{"compound": "CsGaTe2", "space_group": "C2/c", "method": "GGA-PBEsol", "remark": "without LO-TO splitting", "ω_max(Γ) [1/cm]": 228}
{"compound": "MoVS2Se2", "space_group": "P3m1", "method": "rVV10", "remark": "without LO-TO splitting", "ω_max(Γ) [1/cm]": 405}
{"compound": "GeSi6C", "space_group": "P3m1", "system": "+1.5% biaxial strain in the (0001) plane", "method": "PET-MAD-S 1.6 (machine-learned potential)", "remark": "without LO-TO splitting", "ω_max(Γ) [1/cm]": 661}
{"compound": "KAg2SbSe4", "space_group": "I-42m", "system": "-1% biaxial strain in the (100) plane", "method": "MACE-MPA-0 (machine-learned potential)", "remark": "without LO-TO splitting", "ω_max(Γ) [1/cm]": 214}
{"compound": "Ni5Sn", "space_group": "Cmmm", "method": "GGA-PBEsol", "remark": "without LO-TO splitting", "ω_max(Γ) [1/cm]": 271}
{"compound": "GaAl4PAs4", "space_group": "Imm2", "system": "at 6 GPa", "method": "GFN1-xTB (tight binding)", "remark": "without LO-TO splitting", "ω_max(Γ) [1/cm]": 467}
{"compound": "MgAgZn2", "space_group": "P4/mmm", "system": "on the lattice of MgPdZn2", "method": "SevenNet-0 (machine-learned potential)", "remark": "without LO-TO splitting", "ω_max(Γ) [1/cm]": 275}
{"compound": "MoRh", "space_group": "P-6m2", "method": "r²SCAN", "remark": "without LO-TO splitting", "ω_max(Γ) [1/cm]": 196}